Calculated properties

1. NiPS₃ (C2/m), (001) plane strained biaxially by -0.5%: r2SCAN+rVV10 (remark: doubtful) electron band mass 1.75 m₀